Simulation summary

r2SCAN+rVV10 run on amorphous B75N15Si10 (2.677 g/cm3) (remark: a learned potential made the glass) finished: harmonic heat capacity (100 K) = 0.162 J/(g K), harmonic heat capacity (150 K) = 0.362 J/(g K), harmonic heat capacity (200 K) = 0.578 J/(g K), harmonic heat capacity (250 K) = 0.782 J/(g K), harmonic heat capacity (300 K) = 0.961 J/(g K), harmonic heat capacity (400 K) = 1.24 J/(g K)
hybrid DFT (HSE06) run on amorphous Hf16.67O66.67Si16.67, W_{Hf} defect, site-averaged (remark: this method missed its lab check; a learned potential made the glass) finished: vertical level above valence band (charge +2 to +1) = 3.97 eV, vertical level below conduction band (charge +2 to +1) = 1.97 eV, vertical level above valence band (charge +1 to +2) = 1.28 eV, vertical level below conduction band (charge +1 to +2) = 4.66 eV, vertical level above valence band (charge +1 to 0) = 4.91 eV, vertical level below conduction band (charge +1 to 0) = 1.03 eV